Calculated properties

DFT (r2SCAN) predicts that Ni$_{4}$Ti$_{3}$Zr$_{2}$ (P2$_{1}$/c) has a maximum ρλ over the transport axes of 26.7 ×10⁻¹⁶ Ω m².
DFT (r2SCAN) gives Ga$_{3}$Y$_{3}$Si$_{2}$ (Cmcm) a maximum ρλ over the transport axes of 26.8 ×10⁻¹⁶ Ω m².
DFT (r2SCAN) gives Al$_{4}$Ti$_{8}$C$_{3}$O (P$\bar{3}$m1) a maximum ρλ over the transport axes of 159 ×10⁻¹⁶ Ω m².
DFT (r2SCAN) predicts that BiPd$_{3}$Te (P2/m) has a maximum ρλ over the transport axes of 20.4 ×10⁻¹⁶ Ω m².